First-principles data

Q: What does r2SCAN shifted to the HSE06 gap give for Na14Cd2O9 (P-3)?
A: The threshold energy for direct absorption of 1 per micrometer is 2.89 eV, the calculated optical absorption onset relative to Eg is 0.01 eV, the threshold energy for direct absorption of 10 per micrometer is 3.33 eV, the direct absorption coefficient at 589 nm is 0.00 per μm and the theoretical maximum power conversion efficiency of a 0.5 μm thick solar cell from direct absorption is 5.8 %.

Q: What does r2SCAN+rVV10 shifted to the HSE06 gap give for C₇H₇NO₃ (P1̄, #2)?
A: The threshold energy for direct absorption of 1 per micrometer is 3.46 eV, the calculated optical absorption onset relative to Eg is 0.04 eV, the threshold energy for direct absorption of 10 per micrometer is 3.57 eV, the direct absorption coefficient at 589 nm is 0.00 per μm and the theoretical maximum power conversion efficiency of a 0.5 μm thick solar cell from direct absorption is 1.4 %.